Within PBEsol on r2SCAN geometries, molybdenum diffusing by the vacancy mechanism in NiAl (nickel monoaluminide) (Pm-3m) (substituting for Al, as a complex with a vacant Al site) (remark: not checked against measurements) is found to have a solute-vacancy binding energy (positive if they attract) of 0.32 eV.

A Zn atom (bonded to 4 O; 3.18 Å from the defect) at an O vacancy (charge 0; the missing O was bonded to 1 In, 1 Ga and 2 Zn; nearest metals Ga at 1.8 Å, In at 2.3 Å, Zn at 2.5 Å, Zn at 2.5 Å and Zn at 3.2 Å) in amorphous InGaZnO$_{4}$ was studied in LAK on r2SCAN geometries (remark: such values missed their lab check; a learned potential made the glass), where its quadrupole coupling C_Q of ⁶⁷Zn equals 15.7 MHz.

Within r2SCAN on HSE06 geometries, an indium–phosphorus divacancy in InP (indium phosphide) (charge +1, spin 1/2, about Cs symmetry, nucleus: P with 3 In at 2.55 to 2.56 Å, with the most spin) (remark: the isotropic part lacks core polarization) is found to have an isotropic ³¹P hyperfine coupling a of 370 MHz and an axial ³¹P hyperfine coupling b (A∥ = a + 2b) of 216 MHz.

Within r2SCAN+rVV10, a slab model of the antipolar orthorhombic Pbca Hf$_{0.5}$Zr$_{0.5}$O$_{2}$ (001) surface (free-standing, 6 cation layers) ((hkl) in the 10.0 × 5.2 × 5.1 Å cell setting, Hf/Zr ordered in alternate planes, in-plane ε$_{xx}$ = ε$_{yy}$ = +1.5%, no adsorbates) (remark: not checked against measurements) is found to have a mean bond length of O bound to 2 cations (at the surface) of 1.97 Å, a mean Bader charge of O bound to 2 cations (at the surface) of -1.23 e, a mean bond length of O bound to 3 cations (at the surface) of 2.14 Å, a mean Bader charge of O bound to 3 cations (at the surface) of -1.34 e, a mean bond length of O bound to 4 cations (at the surface) of 2.25 Å and a mean Bader charge of O bound to 4 cations (at the surface) of -1.39 e.

Mo at the Σ = 9 (221)[1-10] symmetric tilt grain boundary in fcc Cu (taking the place of copper atoms, 1.3 solute atoms per square nanometre) was studied in r²SCAN, where its shortest Mo-Cu distance equals 2.43 Å, its Bader charge of the Mo solute equals 0.64 e and its expansion normal to the boundary, relative to the clean one equals 0.03 Å.

the aqueous cleavage of the Si-Si bond of SiH3-SiH3 (a cluster model of silicon) by HF2⁻ with NH4⁺ (3 further explicit waters, etchant at 1 mol/L, its parts already together, associative path) was studied in DLPNO-CCSD(T)/CBS//B3LYP-D4 plus ωB97M-V/SMD solvation (remark: this method missed its lab check; the change with temperature is unreliable), where its log10 of the Eyring rate per bond in s⁻¹ (80 °C, 1 mol/L of preassociated etchant) equals -4.4.

Within rev-vdW-DF2, the conversion of surface-bound SiH$_{4}$ to surface-bound SiH$_{3}$ and one H adatom on Ru(0001) with acac preadsorbed at an areal density of 1.9 nm⁻² (1.59 nm² cell, acac: acetylacetonate) (remark: this method missed its lab check on clean surfaces' barriers; a bond is so stretched that an adsorbate may be little more than its pieces) is found to have a reverse activation barrier from the separately adsorbed products of 0.40 eV.

AlCl3 adsorbed on bare InAs(110) (coverage 0.64 per nm², intact) was studied in rev-vdW-DF2//r2SCAN+rVV10 (remark: the same calculation in r2SCAN+rVV10 missed its lab check), where its adsorption energy (against half a free Al2Cl6 molecule) equals -1.23 eV.

the Bi + Bi system (two neutral atoms in free space) (spin-polarized (unrestricted), lowest state found) was studied in scalar-relativistic r2SCAN, where its expectation value of S² (1 Å apart) equals 0.00, its expectation value of S² (1.1 Å apart) equals 0.00, its expectation value of S² (1.2 Å apart) equals 0.00, its expectation value of S² (1.3 Å apart) equals 0.00, its expectation value of S² (1.4 Å apart) equals 0.00 and its expectation value of S² (1.5 Å apart) equals 0.00.

Within HSE06, a Ge dangling bond (backed by two Ge and one O) with B in place of the Ge near the interface of Al2O3 on Ge(001) (0.8 Å deep in Ge, interface 1, top Al$_{2}$O$_{3}$/Ge(001) interface) (remark: one site in one model; the defect moves or rebonds away from this site) is found to have a net spin moment (charge state -1) of 1 μB, a length of the B atom's shortest bond, to O (charge state -1) of 1.281 Å, an intrinsic atomic orbital (IAO) charge of the B atom (charge state -1) of 0.09 e and a largest Hirshfeld spin of one atom, on Ge (charge state -1) of 0.43 μB.

Within HSE06, interstitial Li in monoclinic HfO2 (P21/c) (in its lowest form at each charge) (remark: not checked against measurements) is found to have a change in formation energy at a hydrostatic volume change of -1.5% (charge +1, Fermi level at the valence band top) of 41 meV, a change in formation energy at a hydrostatic volume change of +1.5% (charge +1, Fermi level at the valence band top) of -58 meV, a change in formation energy at -2% biaxial strain in the (001) plane (charge +1, Fermi level at the valence band top) of 19 meV, a change in formation energy at +2% biaxial strain in the (001) plane (charge +1, Fermi level at the valence band top) of -82 meV, a change in formation energy at -1% strain under uniaxial stress along [100] (charge +1, Fermi level at the valence band top) of 2 meV and a change in formation energy at +1% strain under uniaxial stress along [100] (charge +1, Fermi level at the valence band top) of -5 meV.

the gas-phase dissociative electron attachment e⁻ + Ga(NEt2)3 → Ga(NEt2)2 + NEt2⁻ was studied in r2SCAN-D4//ωB97X-D3(BJ) (remark: not checked against measurements), where its thermochemical threshold energy at 0 K equals 2.21 eV.

Within LDA, w-Al$_{0.75}$Sc$_{0.25}$N:Y with Y at 16.7% of cation sites (film orientation (0001), biaxial strain +3%, one Al$_{28}$Sc$_{12}$Y$_{8}$N$_{48}$ SQS, switching path: uniform, via layered hexagonal) is found to have a spontaneous polarization (half the charge switched along c) of 71.1 μC/cm².

An O atom (bonded to 3 In at 2.05 to 2.25 Å and 1 Hf at 2.26 Å; 0.7 Å into the amorphous In3GaZn2O8 from the interface) in a stack of a-HfO$_{2}$-coated a-In$_{3}$GaZn$_{2}$O$_{8}$ was studied in r2SCAN ΔSCF on HSE06 geometries (remark: atoms' shifts narrowly missed their lab check; one small model of the interface), where its core-level O 1s binding-energy shift (relative to the mean line inside the amorphous In3GaZn2O8) equals 0.06 eV.

Within CCSD(T)//ωB97X-D3(BJ), the gas-phase dissociation SnMe(NMe2) → SnMe + NMe2 (remark: not checked against measurements) is found to have a bond dissociation energy at 0 K of 2.82 eV.

Within r²SCAN, Mg on Ga's site in zinc-blende GaAs (F-43m) (charge -1, atom: As with 3 Ga at 2.42 Å and 1 Mg at 2.54 Å, 2.5 Å from the defect) is found to have a Bader charge of As (ground state) of -0.93 e and a change in the Bader charge of As (from the perfect crystal) of -0.26 e.